Calculated properties

compound, case, method, remark, result
loss of O⁻ from CoOCl on gas-phase electron attachment to leave neutral CoCl, -, B2GP-PLYP-D3(BJ)//ωB97X-D3(BJ), not checked against measurements; spin-contaminated; an electronic state is unsure, thermochemical threshold energy at 0 K 3.45 eV
amorphous HfO2 with 6.7 OH per nm², "trimethylamine adsorbed, 1.19 nm² cell", transition-state theory on r²SCAN+rVV10, not checked against measurements; one patch of a glass that a learned potential made, Arrhenius activation energy of molecular desorption (250 °C) 1.07 eV; log10 of the prefactor of molecular desorption in s⁻¹ (250 °C) 17.2; log10 of the rate constant of molecular desorption in s⁻¹ (150 °C) 4.4; log10 of the rate constant of molecular desorption in s⁻¹ (250 °C) 6.9; log10 of the rate constant of molecular desorption in s⁻¹ (350 °C) 8.5; log10 of the rate constant of molecular desorption in s⁻¹ (450 °C) 9.7
hexagonal indium mononitride, "Mo interstitial defect, μ_i = μ_i(pure element) for every species", r²SCAN with HSE06 band edges, an unsure finite-size correction; a lower state may be missing; not checked against measurements, formation energy with Fermi level in mid gap 1.26 eV; most stable charge with Fermi level in mid gap 5 e
otherwise H-covered 4H-SiC(0001) with bilayer steps, "reaction C2H2(g) → C2H2* (addition to dangling bonds; one C atom bonds to each site) at two neighbouring atoms of a step's edge (bare C and bare C), 2.62 nm² cell", r²SCAN+rVV10, -, length of the new C-C bond in the product (shorter of two) 1.52 Å; length of the new C-C bond in the product (longer of two) 1.52 Å